Calculated properties

crystal; method; dNN(Ti) at the step foot [angstrom]; unsigned Hirshfeld atomic spin moment at the foot of the step [μB]
isolated Pd adatom at the A-type step (square microfacet) of Ti(0001); DFT (PBEsol); 2.54; 0.00